Simulation summary

Crystal	Symmetry	System	Theory	Remark	Result
V_Ga near the interface of pseudomorphic Al0.5Ga0.5N on GaN(0001)	-	6.2 Å into the GaN from interface 1, the Ga face, (0001), of GaN against Al0.5Ga0.5N, at a site bonded to 4 N	TASK	one site in one model; the defect moves or rebonds away from this site; a broken-symmetry spin state; the same calculation in HSE06 missed its lab check	effective correlation energy U_eff at charge state +2 -0.74 eV; effective correlation energy U_eff at charge state +1 0.35 eV
SF6 bound to hydroxylated monoclinic HfO2(001), areal density of bridging OH 7.6/nm²	-	coverage 0.95 per nm², intact	ωB97M-V//r2SCAN+rVV10	not checked against measurements	E_slab+ads − E_slab − E_ads,free -0.36 eV
zinc-blende Si0.5Ge0.5	F-43m, no. 216	Pd on the Si site (Pd_Si), an ordered alloy, charge -1, spin 1/2, about C1 symmetry, nucleus: Si with 4 Ge at 2.40 to 2.41 Å, 3.99 Å from the atom with the most spin, mean of 2 alike	r2SCAN on HSE06 geometries	not the lowest state that a search found; the ground state is unsure; sensitive to the k-mesh	spin density integrated over the atom's Voronoi cell 0.030 electrons
α-cristobalite SiO2(101) with 4.9 single silanols per nm²	-	band of the O-H stretch of hydrogen-bonded OH bonded to Si (one mode per cell) at the reacting site before the step O-HfCl3* + H2Se → O-HfCl2(SeH)* + HCl (earlier: HfCl4 binds at O-H and loses Cl as HCl), 1.6 nm² cell	DFT (PBEsol)	such values missed their lab check in r2SCAN+rVV10	ν̃_harm 3441 cm^-1
gaseous Cr(CO)4(NMe3)⁻	-	doublet, anion of: tetracarbonyl(trimethylamine)chromium	ωB97X-D3(BJ)	-	zero-point energy 4.266 eV
W-decorated Σ9 [1-10] (221) symmetrical tilt GB in CsCl-type RuAl (W on Al sites)	-	1.25 solute atoms per nm²	PBEsol + Landauer transport	the same calculation in r2SCAN missed its lab check on pure metals' clean boundaries; the solute hardly binds there; the solute's site lies off the boundary plane; may not be converged	ΔγGB (specific resistance change from the clean GB) 0.1 fΩ m²; resistance-area product 0.919 fΩ m²; average reflection probability R 55.9 %; conductance per area from the Landauer formula 0.6079 ×10¹⁵ S/m²
Ir(111) (clean)	-	band of the rock of CH3 bonded to Pt (6 modes per cell) at the reacting site after the step Pt(MeCp)Me3 → C9H15Pt* + H* (Pt(MeCp)Me3 dissociates at a C-H bond of the ring's methyl), 1.0 nm² cell	rev-vdW-DF2	not checked against measurements; the product may have lower forms	infrared band strength per cell for out-of-plane polarisation 15 km/mol
silicon-I	-	Sb–Te defect pair (Sb_Si–Te_Si), net spin 1 μB at charge +2 and 0 μB at charge +1	DD-r2SCAN	it has rearranged away from the named sites; the pair isn't bound at some charges; such values missed their lab check	E_rel (q = +2, from the q = +1 geometry) 0.53 eV; E_rel (q = +1, from the q = +2 geometry) 0.26 eV
single Zr atom on S-deficient freestanding monolayer 1T-SnS2, with a closest pair of S atoms removed from the top and bottom surfaces	-	at the transition state for passing through	r2SCAN+rVV10	-	perpendicular distance from the mid-plane of the sheet 1.16 angstrom; Zr Bader charge 1.61 e; site-projected moment of Zr (Hirshfeld scheme) 0.00 μ_B; N↑ − N↓ 0.0 μ_B; nearest-neighbor Zr–S distance 2.34 angstrom; nearest-neighbor Zr–Sn distance 2.94 angstrom
Pd at the Σ19 (116)[1-10] symmetric tilt grain boundary in bcc Mo	-	most stable interstitial site, one solute atom per 0.61 nm²	r2SCAN meta-GGA	this method missed its lab check	segregation energy from substitutional solution in bulk molybdenum (negative when the solute is bound) -1.42 eV
F diffusion along the coincidence interface of Rh(111) with TiN(001)	-	matched at 16:11 surface cells, rotated by 4.3°, TiN strained by 2.4% and -0.8%	r2SCAN meta-GGA	this method missed its lab check; an idealized interface	migration energy of the substitutional fluorine–rhodium vacancy complex along [-101] 1.69 eV; migration energy of the substitutional fluorine–rhodium vacancy complex along [1-21] 1.69 eV; barrier to interstitial diffusion of F along [-101] 1.05 eV; barrier to interstitial diffusion of F along [1-21] 1.05 eV
bilayer of α-In2Se3-type In2S3, upper layer fourfold side up and lower layer fourfold side down, sliding from AbBcA BaCcB to AbBcA CbAaC stacking	-	under a vertical pressure of 8 GPa, sites lettered from the bottom, anions in capitals	HSE06-D3(BJ) on r2SCAN+rVV10 geometries	not checked against measurements; a layer's own planes slip at some shifts, so it may keep its form only by symmetry	change in the electrostatic potential step (top vacuum minus bottom vacuum) 18.2 mV; switchable 2D sheet polarization (half the size of the change in dipole per area normal to the plane) 0.080 pC/m
VN (vanadium nitride)	Fm-3m, no. 225	(110) slab, 15.9 Å slab, relaxed in the 1×1 cell, cut between atomic planes 1.45 Å apart, with V and N outermost on both sides, for the outermost N atom	r2SCAN meta-GGA	a lower magnetic state may have been missed; in r2SCAN the structure is unstable, or nearly so, even before it's strained; may depend on the slab's thickness; r2SCAN probably overstates the clean faces' magnetism	z − z_bulk (z along the outward surface normal) 0.13 angstrom; lateral displacement relative to the bulk-terminated position 0.03 angstrom; partial charge from Bader analysis -1.50 e; shortest N-V interatomic distance 1.967 angstrom; site-resolved magnetic moment 0.06 μ_B
monoclinic ZrO2(-111) hydroxylated to 4.5 bridged OH groups/nm²	-	surface Zr atom (bonded to 6 O, and to O of the adsorbate; 1.5 Å below the adsorbate-free surface's top heavy atom) beside intact adsorbed tBuCOOH, coverage 0.75 per nm²	HSE06 ΔSCF on r2SCAN+rVV10 geometries	its lab check passed, but had no case like this; its calibration, in a metal, may not carry over; at best metastable, as a reacted form is lower; less sure for a transition metal in a compound	BE(Zr 3d5/2) relative to E_vac of the surface prior to adsorption (single-line experimental calibration) 186.02 eV
C_i near SiO2 on polar-face 4H-SiC (model 3)	-	1.5 Å into the 4H-SiC from interface 1, the Si face, (0001), of 4H-SiC against SiO2, bonded to 2 C + 1 Si at charge +2, bonded to 1 C + 3 Si at charge -2	HSE06 hybrid DFT	one site in one model; its depth differs with its charge	spin-only total magnetic moment of the supercell, charge state -2 0.00 μ_B; closest-neighbor bond length of the C atom, to another C, charge state -2 1.558 angstrom; IAO charge of the C atom, charge state -2 -0.92 e
a-InGaZnO4 model prepared by cooling at 3 K/ps	-	O atom (bonded to 1 In and 2 Ga; to 2 In and 2 Ga without the defect; 2.72 Å from the defect) at an O vacancy holding one H (charge -1; as H on metal; the missing O was bonded to 1 In, 1 Ga and 2 Zn; nearest metals Zn at 1.3 Å, Ga at 1.9 Å, Zn at 1.9 Å, In at 2.6 Å and Ga at 3.2 Å)	HSE06 on r2SCAN geometries	such values missed their lab check; a learned potential made the glass; it may ionize in a larger cell; metals trap two of the electrons, and in HSE06 such forms are almost never as stable as charge +1	oxygen-17 quadrupolar coupling C_Q -5.25 MHz
unmodified rhodium (111)	-	ordered monolayer of the alkyne C10H18 (R-C≡CH → RCC* + ½ H2, R = octyl), 5.36 molecules per nm², 1 per cell	optB88-vdW on rev-vdW-DF2 geometries	this kind of calculation missed its lab check; such changes were mostly too negative; noisy by about 0.05 eV	ΔWF upon coating -1.51 eV
an O vacancy with added 2 H near the interface of SiO2 on the polar faces of Al0.25Ga0.75N	-	1.0 Å into the amorphous SiO2 from interface 1, the metal face, (0001), of Al0.25Ga0.75N against SiO2	r2SCAN meta-GGA	one site in one model; this method missed its lab check	bond length Si-H (q = +2) 1.572 angstrom; harmonic Si-H bond-stretching frequency, q = +2 1710 cm^-1; anharmonic ν(Si-H), q = +2 1642 cm^-1; harmonic Si–deuterium stretch wavenumber, q = +2 1230 cm^-1; anharmonic stretch wavenumber of the Si-D bond, charge +2 1194 cm^-1
anatase TiO2(001) with a terminal hydroxyl coverage of 4.7 OH/nm²	-	reaction OH* + H2O2 → OOH* + H2O (surface group's replacement), 1.28 nm² cell	transition-state theory on r2SCAN+rVV10	not checked against measurements; a higher saddle may lie on the way; the products lie above the transition state	base-10 logarithm of the rate constant (s⁻¹) at 400 °C, with the adsorbed state as the initial state 9.3
wurtzite aluminum nitride	P63mc, no. 186	Hf–Mg defect pair (Hf_Al–Mg_Al), charge -1, spin 1/2, about Cs symmetry, nucleus: Mg with 4 N at 2.01 to 2.07 Å, part of the defect, 3.11 Å from the atom with the most spin	DD-PBE0 on HSE06 geometries	the isotropic part lacks core polarization	²⁵Mg isotropic hyperfine coupling constant 0.01 MHz; axial component b of the ²⁵Mg hyperfine tensor (A∥ = A_iso + 2b) -0.05 MHz
monoclinic gallium oxide	-	Li–Ti defect pair (Li_Ga–Ti_Ga), charge +2, spin 3/2, on the Ga site with 4 O at a mean 1.84 Å and the Ga site with 6 O at a mean 2.00 Å, about Cs symmetry, nucleus: Ga with 6 O at 1.93 to 2.06 Å, 4.4 Å from the atom with the most spin, mean of 2 alike	PBEsol on HSE06 geometries	the ground state is unsure; the sign means little, as η is near 1	⁶⁹Ga nuclear quadrupole coupling eQV_zz/h 10.6 MHz
polar orthorhombic (Pca21) Hf0.5Zr0.5O2 with Sc on 6.25% of the cation sites and W on 3.12% of the cation sites	-	stress-free, one quasi-random Zr15Hf14Sc2WO64 cell, uniform polarization reversal with oxygen crossing the cation planes, through Pbcm	DFT-LDA	not checked against measurements	activation barrier for ferroelectric switching 147.3 meV per formula unit; ΔE between final and initial polarization states, E_final − E_initial, with dopants kept on their original sites 1.7 meV per formula unit; Ps along c (ΔP/2) 67.3 μC cm⁻²
4H-silicon carbide	-	complex formed by F on the C site and vanadium on the Si site, 4H polytype, charge +1, spin 3/2, on the hexagonal site of C and the quasi-cubic site of Si, about C1 symmetry, nucleus: Si with 4 C at 1.85 to 1.89 Å, 3.16 Å from the atom with the most spin	r2SCAN on HSE06 geometries	this charge is never the stable one; a state with opposed spins is lower; the ground state is unsure	spin density integrated over the atom's Voronoi cell 0.014 electrons
bare bixbyite Y2O3(111)	-	etch step *OH + *OH → *O + H2O(g) (H2O forming from OH and a neighbouring OH; once the site has reacted with 2 HBr), 1.94 nm² cell	r2SCAN+rVV10	not checked against measurements; the initial surface may have a lower form	ΔEr (final state: separated products) 3.55 eV; ΔE_rxn to the adsorbed (pre-desorption) products 2.13 eV